Calculated properties

formula & case & theory & remark & result \\
\hline
TiN(111) capped by 1 ML O in the next-layer N positions, with one in three O bearing H & reaction O-H* + MoO2Cl2 → O-MoOCl2(OH)*, 0.93 nm² supercell & r2SCAN+rVV10 & this method missed its lab check on barriers; crowded by its periodic images; the adsorbed molecule is an ion & activation energy Ea referenced to the adsorbed state 0.00 eV \\
B in place of Al at the 180° domain wall on (11-20) in wurtzite AlN & the armchair inversion boundary, charge 0, one defect per 107 Å² of wall & HSE06 on r2SCAN+rVV10 geometries & not checked against measurements & binding energy of the defect to the domain wall, positive for attraction 0.218 eV; magnitude of the defect energy difference between the two domains 0.000 eV \\